Calculated properties

Compound, Symmetry, Case, Theory, Computed bandgap [eV]
Cu2SiGeAs2S2, R3m, 1 + 1 superlattice, DFT (LDA), 0.00